Task: estimate the DFT (PBE) result for a neutral lutetium-on-iridium antisite defect (LuIr) in Lu2IrAgBi2 [R3m] (24-atom cell).
Answer: avg. 1NN radial relaxation around the defect (+ outward, − inward) 0.181 Å and maximum host-atom displacement Δr_max 0.350 Å

Q: What does DFT (PBEsol) give for a neutral selenium-on-sulfur antisite defect (SeS) in Zn2SSe [P3m1] (36-atom cell)?
A: The avg. 1NN radial relaxation around the defect (+ outward, − inward) is 0.087 Å and the maximum host-atom displacement Δr_max is 0.090 Å.

Task: estimate the PBE+D3(BJ) result for a neutral S-on-Ga antisite in β-GaS [P63/mmc] (32-atom cell).
Answer: avg. 1NN radial relaxation around the defect (+ outward, − inward) 0.196 Å and maximum host-atom displacement Δr_max 0.766 Å

Task: estimate the DFT (PBEsol) result for a neutral As vacancy (site 1 of 3) in Ga5As3Sb2 [Cm] (30-atom cell).
Answer: avg. 1NN radial relaxation around the defect (+ outward, − inward) -0.357 Å and maximum host-atom displacement Δr_max 0.926 Å

Task: estimate the DFT (PBEsol) result for a neutral hafnium-on-tungsten antisite defect (HfW) in HfWO4 [P4/mmm] (24-atom cell).
Answer: avg. 1NN radial relaxation around the defect (+ outward, − inward) 0.034 Å and maximum host-atom displacement Δr_max 0.045 Å

Q: What does PBE+D3(BJ) give for a neutral Nb vacancy (next to 6 Se) in NbSSe [P-6m2] (24-atom cell)?
A: The avg. 1NN radial relaxation around the defect (+ outward, − inward) is -0.039 Å and the maximum host-atom displacement Δr_max is 0.055 Å.

Task: estimate the DFT (PBE) result for a neutral indium vacancy defect (VIn) in InGaPSb [R3m] (28-atom cell).
Answer: avg. 1NN radial relaxation around the defect (+ outward, − inward) -0.483 Å and maximum host-atom displacement Δr_max 0.608 Å

Task: estimate the DFT (PBE) result for a neutral tungsten vacancy defect (VW) (site 3 of 3) in TiW2 [Cmmm] (36-atom cell).
Answer: avg. 1NN radial relaxation around the defect (+ outward, − inward) -0.069 Å and maximum host-atom displacement Δr_max 0.102 Å

Q: What does DFT (PBEsol) give for a neutral germanium vacancy defect (VGe) (site 1 of 6) in SnSi5Ge6 [P3m1] (36-atom cell)?
A: The avg. 1NN radial relaxation around the defect (+ outward, − inward) is -0.618 Å and the maximum host-atom displacement Δr_max is 2.088 Å.

Q: What does DFT (PBEsol) give for a neutral oxygen vacancy defect (VO) (site 2 of 6) in TaNbO5 [P2/m] (28-atom cell)?
A: The avg. 1NN radial relaxation around the defect (+ outward, − inward) is 0.080 Å and the maximum host-atom displacement Δr_max is 0.349 Å.

Q: What does DFT (PBE) give for a neutral Pb vacancy (next to 4 Ge) in GePb2 [I-4m2] (30-atom cell)?
A: The avg. 1NN radial relaxation around the defect (+ outward, − inward) is -0.935 Å and the maximum host-atom displacement Δr_max is 0.935 Å.

Task: estimate the r2SCAN+rVV10 result for a neutral W-on-Te antisite in WMoSe3Te [P3m1] (24-atom cell).
Answer: avg. 1NN radial relaxation around the defect (+ outward, − inward) -0.199 Å and maximum host-atom displacement Δr_max 0.218 Å

Task: estimate the DFT (PBEsol) result for a neutral C vacancy in MoCrC2 [P63/mmc] (32-atom cell).
Answer: avg. 1NN radial relaxation around the defect (+ outward, − inward) 0.045 Å and maximum host-atom displacement Δr_max 0.089 Å

Q: What does r2SCAN meta-GGA give for a neutral titanium vacancy defect (VTi) (next to 3 C and 3 N) in Ti3CN2 [P-3m1] (24-atom cell)?
A: The avg. 1NN radial relaxation around the defect (+ outward, − inward) is 0.076 Å and the maximum host-atom displacement Δr_max is 0.102 Å.

Q: What does DFT (PBEsol) give for a neutral thallium vacancy defect (VTl) in TlBiS2 [R-3m] (28-atom cell)?
A: The avg. 1NN radial relaxation around the defect (+ outward, − inward) is 0.031 Å and the maximum host-atom displacement Δr_max is 0.064 Å.

Q: What does DFT (PBEsol) give for a neutral aluminum vacancy defect (VAl) (site 1 of 2) in InAlAs2 [R3m] (32-atom cell)?
A: The avg. 1NN radial relaxation around the defect (+ outward, − inward) is -0.258 Å and the maximum host-atom displacement Δr_max is 0.768 Å.

Q: What does DFT (PBEsol) give for a neutral tellurium vacancy defect (VTe) in PbCdSeTe [R3m] (under +3% of biaxial strain in the (0001) plane (on the ordered crystal's own axes), 28-atom cell)?
A: The avg. 1NN radial relaxation around the defect (+ outward, − inward) is -0.133 Å and the maximum host-atom displacement Δr_max is 0.514 Å.

Task: estimate the PBE+D3(BJ) result for a neutral tungsten vacancy defect (VW) (next to 3 S and 3 Se) in WSeS [P-6m2] (36-atom cell).
Answer: avg. 1NN radial relaxation around the defect (+ outward, − inward) -0.015 Å and maximum host-atom displacement Δr_max 0.145 Å

Task: estimate the PBE+D3(BJ) result for a neutral Se-on-Mo antisite (site 2 of 3) in WMo3Se8 [Pmm2] (24-atom cell).
Answer: avg. 1NN radial relaxation around the defect (+ outward, − inward) 0.094 Å and maximum host-atom displacement Δr_max 0.164 Å

Task: estimate the DFT (PBE) result for a neutral cobalt-on-lithium antisite defect (CoLi) in LiScCoH5 [P4/nmm] (32-atom cell).
Answer: avg. 1NN radial relaxation around the defect (+ outward, − inward) -0.099 Å and maximum host-atom displacement Δr_max 0.458 Å

Q: What does r2SCAN meta-GGA give for a neutral oxygen vacancy defect (VO) (next to 1 Ir, 1 Ti and 1 W) in WTiIr2O8 [Immm] (24-atom cell)?
A: The avg. 1NN radial relaxation around the defect (+ outward, − inward) is -0.254 Å and the maximum host-atom displacement Δr_max is 0.608 Å.

Task: estimate the DFT (PBE) result for a neutral As vacancy in Al3PAs2 [Imm2] (30-atom cell).
Answer: avg. 1NN radial relaxation around the defect (+ outward, − inward) -0.228 Å and maximum host-atom displacement Δr_max 0.498 Å

Q: What does r2SCAN meta-GGA give for a neutral zirconium vacancy defect (VZr) (next to 3 C and 3 N) in HfZr2CN2 [P3m1] (24-atom cell)?
A: The avg. 1NN radial relaxation around the defect (+ outward, − inward) is 0.103 Å and the maximum host-atom displacement Δr_max is 0.137 Å.

Q: What does r2SCAN+rVV10 give for a neutral W vacancy (next to 2 S and 4 Se) in NbWSSe3 [Pmm2] (24-atom cell)?
A: The avg. 1NN radial relaxation around the defect (+ outward, − inward) is 0.065 Å and the maximum host-atom displacement Δr_max is 0.226 Å.

Q: What does DFT (PBE) give for a neutral sulfur-on-selenium antisite defect (SSe) in Cd3SSeTe [Imm2] (30-atom cell)?
A: The avg. 1NN radial relaxation around the defect (+ outward, − inward) is -0.090 Å and the maximum host-atom displacement Δr_max is 0.103 Å.

Task: estimate the r2SCAN meta-GGA result for a neutral nitrogen vacancy defect (VN) (next to 3 Sn and 1 Zr) in Zr3Sn3N8 [R-3m] (28-atom cell).
Answer: avg. 1NN radial relaxation around the defect (+ outward, − inward) -0.030 Å and maximum host-atom displacement Δr_max 0.077 Å

Q: What does PBE+D3(BJ) give for a neutral Sb vacancy (site 1 of 3) in BiSb3Se3Te3 [Cm] (30-atom cell)?
A: The avg. 1NN radial relaxation around the defect (+ outward, − inward) is -0.066 Å and the maximum host-atom displacement Δr_max is 0.167 Å.

Task: estimate the DFT (PBEsol) result for a neutral indium-on-gallium antisite defect (InGa) in In2GaAlSb4 [R3m] (32-atom cell).
Answer: avg. 1NN radial relaxation around the defect (+ outward, − inward) 0.110 Å and maximum host-atom displacement Δr_max 0.134 Å

Q: What does r2SCAN meta-GGA give for a neutral scandium vacancy defect (VSc) (site 4 of 4) in Sc5Ta5Ge6 [Pm] (32-atom cell)?
A: The avg. 1NN radial relaxation around the defect (+ outward, − inward) is -0.012 Å and the maximum host-atom displacement Δr_max is 0.244 Å.

Task: estimate the DFT (PBEsol) result for a neutral Co vacancy in ScZrCo4 [F-43m] (24-atom cell).
Answer: avg. 1NN radial relaxation around the defect (+ outward, − inward) 0.011 Å and maximum host-atom displacement Δr_max 0.046 Å

Q: What does DFT (PBE) give for a neutral Si vacancy in TiSiO4 [Cmmm] (under -2% of biaxial strain in the (001) plane (on the ordered crystal's own axes), 24-atom cell)?
A: The avg. 1NN radial relaxation around the defect (+ outward, − inward) is 0.234 Å and the maximum host-atom displacement Δr_max is 0.477 Å.

Task: estimate the r2SCAN meta-GGA result for a neutral Si vacancy (site 3 of 3) in GeSi7 [I-42m] (32-atom cell).
Answer: avg. 1NN radial relaxation around the defect (+ outward, − inward) -0.082 Å and maximum host-atom displacement Δr_max 0.111 Å